formula & symmetry & case & functional & remark & result \\
\hline
cubic AgCdIrH$_6$ & F$\bar{4}$3m, cubic & in the NaCdIrH$_6$ lattice & PBEsol & - & lowest zone-centre optic mode frequency (negative when imaginary) -381.4 cm^-1 \\
monoclinic Sn$_2$GePb$_5$ & Pm, monoclinic & (001)-plane biaxial strain: +4.5% & MVS & - & electronic DOS in a window of about ±0.2 eV centered on the Fermi energy 0.143 states/eV per atom \\
YTlSSe & P-6m2 & -3.6% uniaxial strain along [0001], other dimensions held & HSE06 & - & theoretical energy gap 1.70 eV \\
tetragonal TiFeNiSi$_2$ & I$\bar{4}$m2, tetragonal & - & MACE-MPA-0 (machine-learned potential) & - & lowest zone-centre optic mode frequency (negative when imaginary) 149.7 cm^-1 \\
monoclinic Al$_3$BN$_2$Sb$_2$ & Cm, monoclinic & - & r2SCAN & - & volume 16.0 Å3/atom \\
Sc3ZrCu2 & P4/mmm & +2.4% biaxial strain in the (001) plane & HSE06 & doubtful & energy relative to the unstrained structure 10.31 meV/atom \\
Ta3Nb3As3Sb2P & C2 & at 2 GPa & HISS & - & volume 17.8 Å3/atom \\
rhombohedral CaSnSe$_2$ & R$\bar{3}$m, rhombohedral & - & PBEsol & - & m$_h$* (harmonic average over directions) 0.245 m0; Hill shear modulus 29.93 GPa; aggregate Young's modulus Y (VRH) 75.60 GPa; second-order elastic constant C$_{11}$ 87.94 GPa; second-order elastic constant C$_{12}$ 27.33 GPa \\
CsCl-type potassium hydride & - & (001)-plane biaxial strain: -1.2% & PBE0 & - & lowest zone-centre optic mode frequency (negative when imaginary) 418.4 cm^-1 \\
monoclinic ordered Ga$_{0.25}$Al$_{0.75}$P$_{0.25}$Sb$_{0.75}$ & Cm, monoclinic & - & PET-OMat-S (machine-learned potential) & - & volume 27.6 Å3/atom \\
tetragonal Mg$_6$NiPtPd$_4$ & I4/mmm, tetragonal & - & MACE-MPA-0 (machine-learned potential) & doubtful: it relaxed to a cell whose proportions differ from the given one's by over 8% & enthalpy of formation -0.67 eV atom⁻¹ \\
monoclinic ordered Cd$_{0.5}$Zn$_{0.5}$S$_{0.25}$Te$_{0.5}$Se$_{0.25}$ & Pm, monoclinic & - & PET-MAD-S 1.6 (machine-learned potential) & - & transverse elastic wave velocity in the polycrystal 1.906 km/s; Θ$_D$ (elastic) 210.0 K \\
tetragonal In$_3$AuBi$_4$ & I$\bar{4}$2m, tetragonal & - & vdW-DF & - & electronic DOS in a window of about ±0.2 eV centered on the Fermi energy 0.653 states/eV per atom \\
Ca2InCuP2 & P-6m2 & on the lattice of Ca2AuCuP2 & PET-MAD-S 1.6 (machine-learned potential) & without LO-TO splitting & highest phonon wavenumber at q = 0 (without LO–TO splitting) 377 cm^-1 \\
trigonal LaZrSbO$_6$ & P312, trigonal & - & PBEsol & - & second-order elastic constant C$_{33}$ 145.8 GPa; second-order elastic constant C$_{44}$ 56.59 GPa; Poisson's ratio ν$_H$ in the Hill approximation 0.325; longitudinal wave speed c$_L$ in a polycrystal 5.969 km/s; transverse elastic wave velocity in the polycrystal 3.040 km/s; Θ$_D$ (elastic) 417.1 K \\
hexagonal indium mononitride (InN) & P$\bar{6}$m2, hexagonal & - & r2SCAN & - & lowest zone-centre optic mode frequency (negative when imaginary) 196.2 cm^-1 \\